Computed values

crystal; symmetry; case; method; remark; result
Pb5S2Se2Te; C2/m; -0.75% uniaxial strain along [010]; DFT (r2SCAN); -; "strain energy Es 0.675 meV/atom; uniaxial stress (tension positive) -0.951 GPa"
NbCo4Al3; #139; -; SCAN+rVV10; -; "near-Fermi-level density of states (DOS, window half-width ≈ 0.2 eV) 0.281 states/eV per atom; degree of spin polarisation around EF 40.13 %; largest atomic spin magnetic moment 0.763 Bohr magnetons"
NbPt; #166; -; DFT-LDA; doubtful; average band velocity magnitude at EF 5.753 10⁵ m/s
HfTaAl; #194; -; DFT (PBEsol); -; incompressibility 152 GPa
CoNi5Cu10; #65; -; DFT (r2SCAN); -; "near-Fermi-level density of states (DOS, window half-width ≈ 0.4 eV) 0.861 states/eV per atom; degree of spin polarisation around EF -34.63 %; largest atomic spin magnetic moment 1.987 Bohr magnetons"
La4Y2Ge3Se3; #12; -; hybrid DFT (HSE06); -; ΔEf -1.61 eV atom⁻¹
FeCo2PtN; #123; at 3 GPa; DFT (r2SCAN); -; "near-Fermi-level density of states (DOS, window half-width ≈ 0.2 eV) 0.527 states/eV per atom; degree of spin polarisation around EF -68.09 %; largest atomic spin magnetic moment 2.925 Bohr magnetons"
Co3Ru2Si5; #12; -; MACE-MPA-0 (machine-learned potential); -; volume 11.7 Å³/atom
TaWZr2S8; #156; -; rVV10; -; volume 21.1 Å³/atom
HfPd4Al3; #166; biaxially strained by -3% in the (0001) plane; hybrid DFT (HSE06); -; near-Fermi-level density of states (DOS, window half-width ≈ 0.2 eV) 0.411 states/eV per atom
Mg6Se5S; #189; -; DFT (PBEsol); -; volume 19.8 Å³/atom
PtCu6Ge; #187; -; vdW-DF3-opt1; doubtful: it includes the strain energy of another functional's geometry; ΔEf -0.07 eV atom⁻¹